DFT results

compound & symmetry & method & bandwidth of hyperbolic dispersion [eV] & average interband contribution to Im(ε) in the 800–2500 nm range \\
\hline
orthorhombic Cu$_3$La$_3$Ni & Imm2, orthorhombic & r2SCAN meta-GGA & 0.00 & 45 \\
monoclinic La$_4$P$_2$SbSe & P2/m, monoclinic & r2SCAN+rVV10 & 0.00 & 1.3 \\
tetragonal In$_2$Ni$_9$W & P4/mmm, tetragonal & r2SCAN meta-GGA & 0.00 & 65 \\
tetragonal LaNi$_2$Zr & P4/mmm, tetragonal & r2SCAN meta-GGA & 0.00 & 31 \\
tetragonal Ba$_2$InIr$_3$Sn$_4$ & P$\bar{4}$m2, tetragonal & r2SCAN meta-GGA & 0.00 & 31 \\
VCo2Ni & P4/mmm & r2SCAN meta-GGA & 0.00 & 49 \\
monoclinic Au$_5$Sb$_2$Sn$_2$ & C2/m, monoclinic & r2SCAN+rVV10 & 0.00 & 47 \\
Sc3Pt4Al7 & C2/m & r2SCAN meta-GGA & 0.00 & 45 \\
monoclinic Mo$_8$Ta$_3$ & C2/m, monoclinic & r2SCAN meta-GGA & 0.00 & 38 \\
tetragonal CCoPtSc$_2$ & P4/mmm, tetragonal & r2SCAN meta-GGA & 0.00 & 22 \\
triclinic H$_4$Se$_4$Tl$_3$ & P$\bar{1}$, triclinic & r2SCAN+rVV10 & 1.14 & 1.9 \\
tetragonal Al$_6$AuGaLa$_2$ & P4mm, tetragonal & r2SCAN meta-GGA & 0.00 & 50 \\